According to r²SCAN+rVV10, COS adsorbed on bare Si(100), with buckled dimers (p(2×2)) (coverage 0.85 per nm², intact) (remark: partly dissociated, with a bond stretched by over 18%) has a shortest bond from adsorbate S to surface Si of 2.18 Å, a shortest bond from adsorbate C to surface Si of 1.95 Å, a largest S-C bond length change upon adsorption of 0.307 Å and a largest C-O bond length change upon adsorption of 0.030 Å.